NiRaH6 (R-3m) by r2SCAN → electron mass (in the ab plane) 0.52 m_e, electron mass (along c) 0.51 m_e